Simulation summary

formula & space group & case & theory & remark & result \\
\hline
lithium zinc aluminum selenide (LiZn₂AlSe₄) & I-4 & - & LDA & - & directionally averaged hole effective mass (harmonic mean) 0.403 m_0 \\
Sn₅SiC₄ & R3m & - & r²SCAN & doubtful: the k-mesh, or the interpolation on it, may be too coarse & density of states N(E) averaged over approximately E_F ± 0.2 eV 0.345 states/eV per atom \\
manganese aluminum titanium oxide (MnAl₂TiO₆) & R3 & +0.5% biaxial strain in the (0001) plane & LC-ωPBE & not the ground state & magnetic moment per atom 0.50 μB per atom \\
palladium silicide (Pd₆Si) & P4/mmm & - & HSE06 & - & V/N 15.0 A^3/atom \\
Li2SiSe2S & Cmc21 & - & PBEsol & - & CBM effective mass 0.51 m_0 \\
Nb-W-Ru-Rh compound NbWRu₂Rh₂ & Imm2 & - & r²SCAN & - & E_form 0.12 eV per atom \\
Co-Rh-Pt compound Co₂Rh₃Pt₂ & C2/m & - & HSE06 & - & density of states N(E) averaged over approximately E_F ± 0.2 eV 0.436 states/eV per atom; spin polarisation in the vicinity of the Fermi level -22.21 %; largest single-site spin moment (m_max) 2.495 μB \\
rubidium calcium magnesium antimonide (Rb₂CaMgSb₂) & P-4m2 & +1% uniaxial strain along [001], other dimensions held & r²SCAN & - & calculated energy gap 1.60 eV \\